First-principles data

Crystal & Space group & System & observed & Method & Remark & Result \\
\hline
V3CAs & Cmcm & - & - & PET-OMAD-S (machine-learned potential) & - & G_H 89.87 GPa; modulus of elasticity (Hill average) 233.2 GPa; ν_H 0.297; longitudinal acoustic velocity (polycrystalline average) 6.778 km s⁻¹; polycrystalline shear wave velocity 3.639 km s⁻¹; θ_D from elastic constants 532.4 K \\
AuCuSr₄Sb₂ & P4/mmm & - & - & DFT-PBEsol & - & G_H 24.80 GPa; modulus of elasticity (Hill average) 61.88 GPa; elastic tensor component C11 72.96 GPa; elastic tensor component C12 29.60 GPa; elastic tensor component C13 20.55 GPa \\
rock salt SnS & - & - & SnS (Pnma): shear modulus 14.5 GPa (ultrasonic pulse echo), Young's modulus 39.6 GPa (ultrasonic pulse echo), Poisson's ratio 0.37 (ultrasonic pulse echo) & DFT (r2SCAN) & - & G_H 32.99 GPa; modulus of elasticity (Hill average) 83.22 GPa; elastic tensor component C11 142.7 GPa; elastic tensor component C12 15.86 GPa; elastic tensor component C44 20.62 GPa; ν_H 0.261 \\
Mg₃SeTe₂ & P3̄m1 & - & - & PET-OMAD-S (machine-learned potential) & - & G_H 32.22 GPa; modulus of elasticity (Hill average) 80.36 GPa; ν_H 0.247; longitudinal acoustic velocity (polycrystalline average) 4.505 km s⁻¹; polycrystalline shear wave velocity 2.611 km s⁻¹; θ_D from elastic constants 299.8 K \\
PbSb2O6-type NiSb₂O₆ & - & - & - & PET-OMat-S (machine-learned potential) & - & G_H 61.25 GPa; modulus of elasticity (Hill average) 157.9 GPa; elastic tensor component C11 275.3 GPa; elastic tensor component C12 131.8 GPa; elastic tensor component C13 59.61 GPa; elastic tensor component C33 151.6 GPa \\
Fe7Co5PtNi & P4mm & - & - & EAM (force field) & doubtful: it relaxed to a cell whose proportions differ from the given one's by over 8% & G_H 68.27 GPa; modulus of elasticity (Hill average) 182.7 GPa; elastic tensor component C11 228.7 GPa; elastic tensor component C12 175.0 GPa; elastic tensor component C13 168.7 GPa; elastic tensor component C33 215.5 GPa \\
Al₃CuAg₂ & P4/mmm & in the Rh₂CuAl₃ lattice & - & SevenNet-l3i5 (machine-learned potential) & - & G_H 27.29 GPa; modulus of elasticity (Hill average) 77.98 GPa; elastic tensor component C11 182.7 GPa; elastic tensor component C12 175.7 GPa; elastic tensor component C13 182.3 GPa; elastic tensor component C33 224.1 GPa \\
YLiO₂ & P4/nmm & - & - & rev-vdW-DF2 & - & G_H 31.73 GPa; modulus of elasticity (Hill average) 87.30 GPa; elastic tensor component C11 230.8 GPa; elastic tensor component C12 57.26 GPa; elastic tensor component C13 60.62 GPa \\
BAl₃P₂As₂ & Cmm2 & - & - & PET-MAD-S 1.6 (machine-learned potential) & - & G_H 58.03 GPa; modulus of elasticity (Hill average) 142.2 GPa; ν_H 0.225; H_V (empirical estimate) 8.763 GPa; longitudinal acoustic velocity (polycrystalline average) 7.068 km s⁻¹; polycrystalline shear wave velocity 4.209 km s⁻¹ \\
Ru₃NbTa & Cmmm & - & - & PET-MAD-S 1.6 (machine-learned potential) & - & G_H 82.13 GPa; modulus of elasticity (Hill average) 216.9 GPa; frequency of the highest optical mode at Γ in the computed cell 255.5 1/cm; energy relative to the Cmcm ordering -0.230 meV per atom; ν_H 0.321; longitudinal acoustic velocity (polycrystalline average) 5.045 km s⁻¹ \\
Sn₂Cd₃Se₃TeS & Cm & - & - & PET-OMat-S (machine-learned potential) & - & G_H 5.81 GPa; modulus of elasticity (Hill average) 16.04 GPa; ν_H 0.381; longitudinal acoustic velocity (polycrystalline average) 2.455 km s⁻¹; polycrystalline shear wave velocity 1.078 km s⁻¹; θ_D from elastic constants 113.8 K \\
ZnHgMgSe₃ & Imm2 & - & - & SevenNet-l3i5+D3(BJ) (machine-learned potential) & - & G_H 14.19 GPa; modulus of elasticity (Hill average) 38.95 GPa; ν_H 0.372; longitudinal acoustic velocity (polycrystalline average) 3.526 km s⁻¹; polycrystalline shear wave velocity 1.591 km s⁻¹; θ_D from elastic constants 180.2 K \\
VZrHfSe₆ & P3m1 & - & - & PET-OMat-S (machine-learned potential) & - & G_H 4.31 GPa; modulus of elasticity (Hill average) 12.11 GPa; elastic tensor component C11 47.35 GPa; elastic tensor component C12 41.60 GPa; elastic tensor component C13 12.02 GPa; elastic tensor component C33 16.39 GPa \\
Au₂PtMn & P4/mmm & - & - & PET-OMat-S (machine-learned potential) & not the ground state & G_H 46.65 GPa; modulus of elasticity (Hill average) 126.8 GPa; elastic tensor component C11 197.4 GPa; elastic tensor component C12 121.2 GPa; elastic tensor component C13 132.9 GPa; elastic tensor component C33 182.7 GPa \\
AlIn₄Sb₂As₃ & R3m & - & - & MACE-MPA-0 (machine-learned potential) & - & G_H 20.12 GPa; modulus of elasticity (Hill average) 52.99 GPa; elastic tensor component C11 80.87 GPa; elastic tensor component C12 34.61 GPa; elastic tensor component C13 28.98 GPa; elastic tensor component C33 87.76 GPa \\
In₂Ti₆O & Fm3̄m & - & - & MACE-MPA-0 (machine-learned potential) & - & G_H 43.51 GPa; modulus of elasticity (Hill average) 117.3 GPa; ΔE (vs. P3̄m1 phase) 14.26 meV per atom; ν_H 0.349 \\